PBE run on rock-salt ZrN (Fm-3m), at 10 GPa finished: N(E) within ~0.2 eV of EF = 0.325 states/eV per atom, Fermi-surface average of vF = 10.34 10⁵ m/s
revPBE run on Pd3Pt3GeSi2 (Amm2), +2.4% (001) biaxial strain finished: computed energy band gap = 0.0 eV
PBEsol run on ordered Ge0.25Si0.75 (R3m), -2.4% [0001] uniaxial strain finished: a = 3.898 Å, lattice parameter c = 74.16 Å, D_calc = 3.203 g/cm3, mean NN distance = 2.339 Å, minimum distance from Si to its nearest neighbors = 2.313 Å, longest Si–X distance (X = first-shell neighbor) = 2.379 Å
PET-OMat-S (machine-learned potential) run on L12 TiCo3 (Pm-3m) finished: bulk modulus B = 177 GPa
PBE run on AgHZnP2O7 (P-1) (remark: doubtful) finished: hole effective mass (harmonic mean over directions) = 6.914 m0
revPBE run on WCrO6 (P4/mmm) finished: c33 = 522.1 GPa, c44 = 66.71 GPa, Poisson's ratio (Hill) = 0.274, polycrystalline P-wave velocity = 8.312 km s⁻¹, speed of sound (shear waves, polycrystal) = 4.637 km s⁻¹, θD from elastic constants = 650.5 K
PBE run on ScAl2BN4 (P3m1) finished: D_calc = 3.278 g/cm3, mean NN distance = 1.800 Å, a = 3.104 Å, lattice parameter c = 10.06 Å, mean Sc-site bond distance (CN = 4) = 2.024 Å
r2SCAN run on CeB3C3 (R3m) (remark: doubtful) finished: E_f = -0.2 eV/atom
r2SCAN run on Sn3MgO4, two-dimensional crystal (remark: doubtful) finished: hole effective mass (harmonic mean over directions) = 7.176 m0
PET-OMat-S (machine-learned potential) run on VAlC2 (P3m1), +2% [0001] uniaxial strain finished: cell volume per atom = 11 A^3/atom
SevenNet-l3i5 (machine-learned potential) run on Ti2Zr3HfN6 (P-3m1) finished: cell volume per atom = 11 A^3/atom
LDA run on CdSiAs2 (P3m1) finished: N(E) within ~0.2 eV of EF = 0.379 states/eV per atom, Fermi-surface average of vF = 3.989 10⁵ m/s
GFN1-xTB (tight binding) run on Mo3ReS8 (Pmm2), -3% biaxial strain in the (010) plane, other dimensions held (remark: doubtful: it relaxed to a cell whose proportions differ from the given one's by over 8%) finished: N(E) within ~0.4 eV of EF = 0.252 states/eV per atom, E(ε) − E(0) = 19.08 meV atom⁻¹, mean in-plane normal stress in the tension-positive convention = -5.939 GPa
GW (G0W0 from PBE) run on h-BN finished: computed energy band gap = 4.9 eV; vs experiment: band gap = 6.0 eV (hexagonal (α-BN), approximate)
PBEsol run on ferroelectric LiTaO3 (R3c), -0.8% uniaxial strain along [0001] finished: E(ε) − E(0) = 0.463 meV atom⁻¹, uniaxial tensile stress (negative in compression) = -1.782 GPa
PBE+D3(BJ) run on SrSe (Fm-3m) finished: electron effective mass m* = 0.37 m0